DFT results

bare bixbyite In2O3(111), surface In atom (bonded to 5 O, and to N of the adsorbate; 1.0 Å below the adsorbate-free surface's top heavy atom; one of 2 alike) beside intact adsorbed HfCp(NMe2)3, coverage 0.56 per nm²
functional: r2SCAN on r2SCAN+rVV10 geometries
remark: at best metastable, as a reacted form is lower
initial-state Bader charge of In (no core hole): 1.90 e
Bader charge on In in the core-hole state, including the charge of the hole: 2.30 e

an extra In atom in amorphous Zn2SiO4, charge +3, mean over cells' lowest sites
functional: r2SCAN
remark: a learned potential made the glass
QTAIM charge of In: 2.05 e
total spin magnetic moment: 0.0 μ_B

NiSi2 [Fm-3m, cubic], In_Si center
functional: r2SCAN
q_Bader(In): 0.59 e
local magnetic moment on In: 0 μ_B
relaxation volume: 8.7 Å³
closest In-Ni contact: 2.48 Å
closest In-Si contact: 2.74 Å

InP(110) (clean surface), surface In atom (bonded to 3 P, and to S of the adsorbate; 0.5 Å below the adsorbate-free surface's top heavy atom) beside intact adsorbed H2S, θ = 0.68 nm⁻²
functional: r2SCAN on r2SCAN+rVV10 geometries
initial-state Bader charge of In (no core hole): 0.92 e
Bader charge on In in the core-hole state, including the charge of the hole: 1.07 e

VN [P-6m2, hexagonal], vacancy-mediated In diffusion, occupying the V lattice site, associated with a missing V atom
functional: r2SCAN
remark: a structure wasn't relaxed in its final electronic state
net atomic charge of In from Bader analysis, lowest-energy state: 1.54 e
magnetic moment of In in the lowest-energy state: 0.01 μ_B
relaxation volume Ω_rel of the lowest-energy state: 6.4 Å³
shortest In-N distance in the lowest-energy state: 2.14 Å
shortest In-V distance in the lowest-energy state: 2.66 Å

RuSi [Pm-3m, cubic], In_Si center
functional: r2SCAN
q_Bader(In): 0.79 e
local magnetic moment on In: 0 μ_B
relaxation volume: 7.7 Å³
closest In-Ru contact: 2.62 Å
closest In-Si contact: 2.94 Å

Ni2Si [Pnma, orthorhombic], vacancy-mediated In diffusion, substitutional on the Ni site, paired with a Ni vacancy, b < a < c setting
functional: r2SCAN
Bader charge on In at the saddle point: 0.64 e
In magnetic moment at the saddle point: 0 μ_B
defect relaxation volume in the saddle-point configuration: 11.5 Å³
nearest indium-nickel distance at the transition state: 2.55 Å
nearest indium-silicon distance at the transition state: 2.57 Å

HfC [Fm-3m, cubic], In_Hf center
functional: r2SCAN
q_Bader(In): 1.38 e
local magnetic moment on In: 0 μ_B
relaxation volume: 3.3 Å³
closest In-C contact: 2.40 Å